Calculated properties

crystal	space group	functional	result
rhombohedral copper ruthenium oxide Cu$_3$RuO$_6$	R$\bar{3}$	r2SCAN+U	average atomic basin volume of copper from Bader analysis 9.3 Å^3; average atomic basin volume of ruthenium from Bader analysis 9.3 Å^3; average atomic basin volume of oxygen from Bader analysis 10.9 Å^3
monoclinic barium platinum aluminum oxide Ba$_3$PtAl$_{10}$O$_{20}$	C2/m	r²SCAN	dE_g/dP 13.8 meV/GPa; theoretical dE_g/d ln V -1.82 eV; theoretical volume deformation potential of the minimum direct band gap -2.00 eV; bulk modulus 131 GPa
Sc2NiCu	P4/mmm	r²SCAN	main component V$_{zz}$ of the EFG tensor at Sc -0.06 ×10²¹ V/m²; quadrupole asymmetry parameter for scandium 0.00; magnitude of the Sc quadrupole coupling constant 0.304 MHz; highest nuclear quadrupole resonance frequency of scandium 0.065 MHz; main component V$_{zz}$ of the EFG tensor at Ni 0.12 ×10²¹ V/m²; quadrupole asymmetry parameter for nickel 0.00
trigonal Br1 Cd1 Li1 S1	P3m1	r2SCAN+rVV10	convex hull distance ΔE$_{hull}$ 54 meV per atom; cohesive energy E$_c$ 3.08 eV/atom; ρ 3.84 g/cm^3
tetragonal rubidium thallium bromide Rb$_3$TlBr$_4$	I4/mmm	r2SCAN+rVV10 shifted to the HSE06 gap	direct absorption edge (α = 1 μm⁻¹) 4.26 eV; theoretical optical absorption onset relative to E$_g$ 0.02 eV; direct absorption edge (α = 10 μm⁻¹) 4.41 eV; direct absorption coefficient at 589 nm 0.00 per μm; ideal solar conversion efficiency of a 0.5 micron thick PV cell without phonon-assisted absorption 0.0 %
hexagonal Hf-Ag-Zn compound Hf$_2$AgZn$_6$	P6/mmm	r²SCAN	interband ε$_2$ at 0.5 eV 60; interband ε$_2$ at 0.75 eV 45; interband ε$_2$ at 1 eV 29; interband ε$_2$ at 1.25 eV 20; interband ε$_2$ at 1.5 eV 19; interband ε$_2$ at 2 eV 20
orthorhombic Bi2 Ge1 Pt3	Cmcm	r²SCAN	modulus of rigidity 32.3 GPa; elastic modulus (E) 89.2 GPa; Poisson's coefficient ν 0.38; ρ 14.3 g/cm^3; bulk modulus 121 GPa; universal elastic anisotropy index 0.61
monoclinic As1 La6 Pt2 Se3	C2/m	r2SCAN+rVV10	unscreened plasma frequency 1.60 eV; root mean square (RMS) electron velocity on the Fermi surface 2.01 ×10⁵ m/s; ρ$_{0λ}$ product 42.9 ×10⁻¹⁶ Ω m²; smallest principal plasma frequency 1.21 eV; Drude plasma energy (maximum over directions) 1.99 eV; resistivity–mean free path product along the best axis 30.8 ×10⁻¹⁶ Ω m²